DFT results

crystal	symmetry	system	functional	remark	result
4H-carborundum	-	Sc–Sc defect pair (ScSi–ScSi), kk configuration on Si sites, total magnetic moment 0 μ_B for q = 0 and 1 μ_B for q = -1, metastable configuration for q = -1	DD-r2SCAN	the spin is unsure; may be a broken-symmetry spin state	mass-weighted displacement ΔQ between the charge states (0/-1) 1.10 amu^½ Å; largest displacement of an atom between the charge states (0/-1) 0.14 Å
wurtzite aluminium nitride	P6_3mc, hexagonal	C–vacancy defect pair (CN–VAl), spin magnetic moments of 0 and 1 μB in charge states +2 and +1, respectively	HSE06	it has rearranged away from the named sites; the same atoms are lower as another defect; one charge is never the lowest (negative U); an unsure charge correction	mass-weighted displacement ΔQ between the charge states (+2/+1) 1.38 amu^½ Å; largest displacement of an atom between the charge states (+2/+1) 0.25 Å
bixbyite In2O3	Ia-3	interstitial H next to interstitial O, net spin 1 μB at charge 0 and 0 μB at charge -1	HISS	one charge is never the lowest (negative U)	mass-weighted displacement ΔQ between the charge states (0/-1) 4.41 amu^½ Å; largest displacement of an atom between the charge states (0/-1) 0.24 Å
wurtzite gallium mononitride	-	Li–Mg defect pair (LiGa–MgGa), overall spin moment 1 μB when the defect charge is 0, 2 μB when it is -1, metastable arrangement when it is -1	HSE06	-	mass-weighted displacement ΔQ between the charge states (0/-1) 3.39 amu^½ Å; largest displacement of an atom between the charge states (0/-1) 0.32 Å
alpha-aluminum(III) oxide	R-3c, rhombohedral	La–vacancy defect pair (LaAl–VO), spin magnetic moments of 1 and 0 μB in charge states -1 and -2, respectively	DD-r2SCAN	the spin is unsure	mass-weighted displacement ΔQ between the charge states (-1/-2) 1.83 amu^½ Å; largest displacement of an atom between the charge states (-1/-2) 0.17 Å